Simulation summary

r²SCAN run on tetragonal ordered La4Ge2.5Sn0.5 (I-4), Si_Ge (site 1 of 2), 1 out of 10 finished: substitution energy E_sub = 0.50 eV
GGA-PBEsol run on hexagonal GaZr2N (P6_3/mmc), Hf_Zr, 1 out of 16 finished: substitution energy E_sub = 0.10 eV
r²SCAN run on tetragonal AlPt5Mg4 (P4/mmm), In_Al, 1 out of 4 finished: substitution energy E_sub = 1.82 eV
GGA-PBEsol run on InGa3P2As2 (Pmm2), Sn substituting for In (next to 2 As and 2 P), 1 in 4 (remark: doubtful) finished: substitution energy E_sub = 1.01 eV
r²SCAN run on NbMnRh6 (P4/mmm), W substituting for Nb, 1 in 4 finished: substitution energy E_sub = 0.93 eV
GGA-PBEsol run on cubic NiCoAs (F-43m), Pd_Co, 1 out of 8 finished: substitution energy E_sub = 0.15 eV
r²SCAN run on rhombohedral Sn2In3AgS8 (R3m), Pb_Sn (6-fold site), 1 out of 4 finished: substitution energy E_sub = -0.37 eV
HSE run on monoclinic NaH3N2C2O3 (P2_1/m), F_O (site 1 of 3), 1 out of 12 finished: substitution energy E_sub = -0.13 eV
GGA-PBEsol run on ScInGaN3 (C2/m), Sn substituting for Ga (site 1 of 2), 1 in 4 finished: substitution energy E_sub = 1.62 eV
r2SCAN+rVV10 run on hexagonal Bi2Ge3O9 (P6_3/m), W_Ge, 1 out of 6 finished: substitution energy E_sub = 0.86 eV
r2SCAN+D3(BJ) run on monoclinic Sr2SiS4 (P2_1/m), Se_S (site 2 of 3), 1 out of 16 finished: substitution energy E_sub = 0.46 eV
GGA-PBEsol run on Pt2BiTe3 (P-3m1), Sb substituting for Bi, 1 in 6 finished: substitution energy E_sub = -0.14 eV
r²SCAN run on triclinic CdGe2O5 (P-1), Bi_Cd, 1 out of 4 (remark: doubtful) finished: substitution energy E_sub = 2.17 eV
r²SCAN run on ilmenite-type TiNiO3, Pt_Ni, 1 out of 8 (remark: not the ground state) finished: substitution energy E_sub = 3.85 eV
SevenNet-0 (machine-learned potential) run on cubic ZnAuYLa (F-43m), Cu_Au, 1 out of 8 finished: substitution energy E_sub = 1.39 eV
HSE run on orthorhombic SnAuScS2Se (Cmcm), Pb_Au, 1 out of 6 (remark: doubtful: it includes the strain energy of another functional's geometry) finished: substitution energy E_sub = 0.89 eV